Simulation summary

WSi₂ in No. 139, Sb diffusion via vacancies, substitutional on the Si site, paired with V_Si
functional: r2SCAN
Bader charge of Sb (at the transition state): -0.06 e
magnetic moment of Sb (at the transition state): 0 μB
relaxation volume (at the transition state): 8.6 Å³
shortest Sb-W distance (at the transition state): 2.65 Å
shortest Sb-Si distance (at the transition state): 2.67 Å

gaseous RhCp(thf), name: (cyclopentadienyl)(tetrahydrofuran)rhodium
functional: G0W0@ωB97X-D3(BJ)//ωB97X-D3(BJ)
remark: not checked against measurements
binding energy of occupied level 25 (counted from the highest, with levels of like energy grouped): 24.3 eV
binding energy of occupied level 26 (counted from the highest, with levels of like energy grouped): 25.2 eV
binding energy of occupied level 27 (counted from the highest, with levels of like energy grouped): 26.1 eV
binding energy of occupied level 28 (counted from the highest, with levels of like energy grouped): 32.6 eV

amorphous 3:2:1 indium-gallium-zinc oxide, O atom (bonded to 2 In, 1 Ga and 1 Zn at 1.96 to 2.34 Å), pristine, quenched model 6
functional: LAK on r2SCAN geometries
remark: such values missed their lab check; a learned potential made the glass; the sign means little, as η is near 1
quadrupole coupling C_Q of ¹⁷O: 2.40 MHz

B replacing Si at the Σ5 (210)/[001] symmetric tilt GB in diamond-cubic Si, in charge state -1, with 0.99 nm² of boundary area per solute atom
functional: PBEsol
remark: not checked against measurements; no finite-size charge correction
segregation energy from a substitutional site in bulk Si (negative if bound) (most stable site): -0.14 eV